GGA-PBEsol predicts that InAl3As3Sb [R3m] has a transverse sound velocity vt of the polycrystalline aggregate of 2.724 km/s and a Debye temperature from elastic wave velocities of 305.9 K.
HSE gives an IrPTe(010) slab [Pca2_1] (film 12.1 angstroms in thickness) an EA of 4.13 eV.
rev-vdW-DF2 predicts that an ultrathin sheet of ScSbS3 [P2_1/m] (layer count 1) has an E_vac − E_VBM of 5.87 eV.
DFT-LDA gives Li2SiS3 [Cmc2_1] a V/N of 18.6 Å^3/atom.
HISS gives an ultrathin sheet of WMoSSe3 [P2_1/m] (layer count 1) a calculated E_gap of 2.20 eV.
r2SCAN+SOC predicts that Sc3Zr2N4 [R-3m] has a calculated E_gap of 0.00 eV.
GGA-PBEsol gives a (10-10) film of RhIn2 (about 13 Å thick) a work function of 4.25 eV.
SOGGA gives an In4SbTe3(100) slab [I4/mmm] (film 6.1 angstroms in thickness) a calculated E_gap of 0.00 eV.